First-principles data

r2SCAN gives HfPd2Zn2 (space group No. 15) an energy width ΔE of the hyperbolic window of 0.00 eV and a ⟨ε_2^inter⟩ (800–2500 nm) of 38.